Simulation summary

YBiCu2Te4 (P2/m) | mBJ | onset of strong absorption (10 per μm): 1.870 eV | reflectance at 589 nm: 46.38 % | refractive index at 589 nm: 5.109 | extinction coefficient at 589 nm: 0.891 | refractive index at 193 nm: 1.397 | extinction coefficient at 193 nm: 1.799
Ca3In3Sn2VO14 (#150) | optPBE-vdW | onset of strong absorption (10 per μm): 1.893 eV | reflectance at 589 nm: 18.69 % | refractive index at 589 nm: 2.406 | refractive index at 193 nm: 1.837 | extinction coefficient at 193 nm: 0.646
cubic BaTiO3 (#221) | DFT (PBEsol) | onset of strong absorption (10 per μm): 2.581 eV | reflectance at 589 nm: 23.76 % | refractive index at 589 nm: 2.893 | extinction coefficient at 589 nm: 0.155 | refractive index at 193 nm: 2.225 | extinction coefficient at 193 nm: 0.726; vs measured: refractive index 2.4 (cubic, single crystal, approximate, above Curie point, interferometry)
Mg2HgZnS4 (#8), -3% biaxial strain parallel to (010) | hybrid DFT (HSE06) | onset of strong absorption (10 per μm): 3.529 eV | reflectance at 589 nm: 15.72 % | refractive index at 589 nm: 2.314 | extinction coefficient at 589 nm: 0.000 | refractive index at 193 nm: 2.788 | extinction coefficient at 193 nm: 0.838
β-AgBiSe2, external pressure of 6 GPa | WC | onset of strong absorption (10 per μm): 1.268 eV | reflectance at 589 nm: 66.89 % | refractive index at 589 nm: 6.290 | extinction coefficient at 589 nm: 4.780 | refractive index at 193 nm: 1.120 | extinction coefficient at 193 nm: 1.493
4H-ZnS (#186), -0.5% biaxial strain parallel to (11-20) | evGW@r2SCAN | onset of strong absorption (10 per μm): 5.213 eV | reflectance at 589 nm: 15.13 % | refractive index at 589 nm: 2.273 | extinction coefficient at 589 nm: 0.000 | refractive index at 193 nm: 3.154 | extinction coefficient at 193 nm: 0.871; vs measured: unstrained ZnS (zincblende, F-43m): refractive index 2.25 (at 10600 nm)
BiF3 (#194) | BEEF-vdW | onset of strong absorption (10 per μm): 5.454 eV | reflectance at 589 nm: 11.19 % | refractive index at 589 nm: 2.005 | extinction coefficient at 589 nm: 0.000 | refractive index at 193 nm: 2.661 | extinction coefficient at 193 nm: 1.450; vs measured: BiF3 (cubic, Fm-3m): refractive index 1.74 (at 589 nm)
ZnSnO3 (P4/mbm) | r2SCANh | onset of strong absorption (10 per μm): 3.871 eV | reflectance at 589 nm: 13.87 % | refractive index at 589 nm: 2.187 | extinction coefficient at 589 nm: 0.009 | refractive index at 193 nm: 2.136 | extinction coefficient at 193 nm: 0.633
ScFeCr2O6 (#146) | DFT (r2SCAN) (remark: not the ground state) | onset of strong absorption (10 per μm): 2.742 eV | reflectance at 589 nm: 20.73 % | refractive index at 589 nm: 2.672 | extinction coefficient at 589 nm: 0.000 | refractive index at 193 nm: 2.098 | extinction coefficient at 193 nm: 1.429
GeTiO3 (#99) | sX-LDA | onset of strong absorption (10 per μm): 4.181 eV | reflectance at 589 nm: 16.32 % | refractive index at 589 nm: 2.355 | extinction coefficient at 589 nm: 0.000 | refractive index at 193 nm: 3.006 | extinction coefficient at 193 nm: 1.054
Hf2TiS5Se (#156) | rev-vdW-DF2 | onset of strong absorption (10 per μm): 1.383 eV | reflectance at 589 nm: 44.19 % | refractive index at 589 nm: 3.508 | extinction coefficient at 589 nm: 2.195 | refractive index at 193 nm: 2.062 | extinction coefficient at 193 nm: 1.720
Hg2Zn2S3Te (#8) | DFT (PBEsol) | onset of strong absorption (10 per μm): 1.883 eV | reflectance at 589 nm: 29.20 % | refractive index at 589 nm: 3.235 | extinction coefficient at 589 nm: 0.585 | refractive index at 193 nm: 2.023 | extinction coefficient at 193 nm: 1.883
CsCl-type SrTe (Pm-3m), at 3 GPa | hybrid DFT (HSE06) | onset of strong absorption (10 per μm): 2.484 eV | reflectance at 589 nm: 25.21 % | refractive index at 589 nm: 3.017 | extinction coefficient at 589 nm: 0.037 | refractive index at 193 nm: 1.646 | extinction coefficient at 193 nm: 2.193; vs measured: SrTe (Fm-3m) at ambient pressure: refractive index 2.408 (at 589 nm)
HfPtS3Te (P3m1), +4.5% uniaxial strain along [0001], other dimensions held | HSE12s | onset of strong absorption (10 per μm): 1.917 eV | refractive index at 193 nm: 2.763 | extinction coefficient at 193 nm: 1.755
pyrite-type GeN2 (#205), under uniaxial strain of -3% in the [111] direction | r2SCANh | onset of strong absorption (10 per μm): 5.035 eV | reflectance at 589 nm: 17.90 % | refractive index at 589 nm: 2.466 | extinction coefficient at 589 nm: 0.000 | refractive index at 193 nm: 3.150 | extinction coefficient at 193 nm: 0.470
ZrSnSi2O8 (#82), +3% biaxial strain parallel to (001) | DFT (PBEsol) | onset of strong absorption (10 per μm): 3.365 eV | reflectance at 589 nm: 15.43 % | refractive index at 589 nm: 2.294 | extinction coefficient at 589 nm: 0.000 | refractive index at 193 nm: 2.600 | extinction coefficient at 193 nm: 0.768
2H-YCuO2 (P63/mmc), -4.5% biaxial strain in the (0001) plane | GW (G0W0@r2SCAN) | onset of strong absorption (10 per μm): 3.739 eV | reflectance at 589 nm: 14.11 % | refractive index at 589 nm: 2.203 | extinction coefficient at 589 nm: 0.000 | refractive index at 193 nm: 1.767 | extinction coefficient at 193 nm: 0.385
YLuAl2O6 (P-3m1) | hybrid DFT (HSE06) | onset of strong absorption (10 per μm): 6.792 eV | reflectance at 589 nm: 8.815 % | refractive index at 589 nm: 1.845 | extinction coefficient at 589 nm: 0.000 | refractive index at 193 nm: 2.209 | extinction coefficient at 193 nm: 0.072
SrBi2O6 (#162), ε = +3% along [11-20], all other strain components zero | evGW0@PBEsol | onset of strong absorption (10 per μm): 3.380 eV | reflectance at 589 nm: 12.62 % | refractive index at 589 nm: 2.102 | extinction coefficient at 589 nm: 0.000 | refractive index at 193 nm: 1.959 | extinction coefficient at 193 nm: 0.620
Pb2ZnF6 (#139), with the lattice vectors of Ba2ZnF6 | DFT (PBEsol) | onset of strong absorption (10 per μm): 4.740 eV | reflectance at 589 nm: 10.45 % | refractive index at 589 nm: 1.955 | extinction coefficient at 589 nm: 0.000 | refractive index at 193 nm: 2.076 | extinction coefficient at 193 nm: 0.834
Ca3In2O6 (#139), external pressure of 12 GPa | DFT (r2SCAN) | onset of strong absorption (10 per μm): 4.778 eV | reflectance at 589 nm: 11.36 % | refractive index at 589 nm: 2.017 | extinction coefficient at 589 nm: 0.000 | refractive index at 193 nm: 2.462 | extinction coefficient at 193 nm: 0.667
Mg5S4Te (#82) | DFT (PBEsol) | onset of strong absorption (10 per μm): 3.818 eV | reflectance at 589 nm: 16.80 % | refractive index at 589 nm: 2.389 | extinction coefficient at 589 nm: 0.000 | refractive index at 193 nm: 2.183 | extinction coefficient at 193 nm: 1.785
Li4CdN2 (C2/m) | DFT (r2SCAN) | onset of strong absorption (10 per μm): 2.232 eV | reflectance at 589 nm: 28.49 % | refractive index at 589 nm: 3.266 | refractive index at 193 nm: 1.390 | extinction coefficient at 193 nm: 1.111
YInTa2O8 (P2), on the lattice of LaYTa2O8 | hybrid DFT (HSE06) | onset of strong absorption (10 per μm): 5.205 eV | reflectance at 589 nm: 12.41 % | refractive index at 589 nm: 2.088 | extinction coefficient at 589 nm: 0.000 | refractive index at 193 nm: 2.914 | extinction coefficient at 193 nm: 0.918
Rb2Ag2ZrSe4 (#21) | DFT (r2SCAN) | onset of strong absorption (10 per μm): 2.906 eV | reflectance at 589 nm: 19.73 % | refractive index at 589 nm: 2.598 | extinction coefficient at 589 nm: 0.000 | refractive index at 193 nm: 1.933 | extinction coefficient at 193 nm: 1.102
AgBC4N4 (P-43m) | r2SCAN+D4 | onset of strong absorption (10 per μm): 4.554 eV | reflectance at 589 nm: 6.731 % | refractive index at 589 nm: 1.701 | extinction coefficient at 589 nm: 0.000 | refractive index at 193 nm: 1.564 | extinction coefficient at 193 nm: 0.006
Sc4Si3GeO14 (#166) | B1WC | onset of strong absorption (10 per μm): 6.215 eV | reflectance at 589 nm: 10.75 % | refractive index at 589 nm: 1.975 | extinction coefficient at 589 nm: 0.000 | refractive index at 193 nm: 2.650 | extinction coefficient at 193 nm: 0.228
orthorhombic CsPbBr3, under uniaxial strain of -0.8% in the [010] direction | rSCAN | onset of strong absorption (10 per μm): 4.163 eV | reflectance at 589 nm: 12.62 % | refractive index at 589 nm: 2.102 | extinction coefficient at 589 nm: 0.000 | refractive index at 193 nm: 1.228 | extinction coefficient at 193 nm: 1.480
CdTiO3 (Pnma), -0.8% uniaxial strain along [001] | EV93 | onset of strong absorption (10 per μm): 2.747 eV | reflectance at 589 nm: 23.89 % | refractive index at 589 nm: 2.913 | extinction coefficient at 589 nm: 0.000 | refractive index at 193 nm: 1.878 | extinction coefficient at 193 nm: 1.343
Mg2Ta2O7 (#12), under uniaxial strain of -1.5% in the [100] direction | DFT (PBEsol) | onset of strong absorption (10 per μm): 4.516 eV | reflectance at 589 nm: 11.84 % | refractive index at 589 nm: 2.049 | extinction coefficient at 589 nm: 0.000 | refractive index at 193 nm: 2.432 | extinction coefficient at 193 nm: 0.752
BiSbO4 (#65) | DD-r2SCANH | onset of strong absorption (10 per μm): 3.562 eV | reflectance at 589 nm: 15.69 % | refractive index at 589 nm: 2.312 | extinction coefficient at 589 nm: 0.000 | refractive index at 193 nm: 2.157 | extinction coefficient at 193 nm: 0.784
InAl2GaAs2P2 (#8) | hybrid DFT (HSE06) | onset of strong absorption (10 per μm): 3.176 eV | reflectance at 589 nm: 27.64 % | refractive index at 589 nm: 3.216 | extinction coefficient at 589 nm: 0.040 | refractive index at 193 nm: 1.836 | extinction coefficient at 193 nm: 2.906